| Formula | Space group | Functional | Bulk modulus B0 [GPa] |
|---|---|---|---|
| rhodium gallium germanide (Rh4GaGe3) | R3 | r2SCAN | 145 |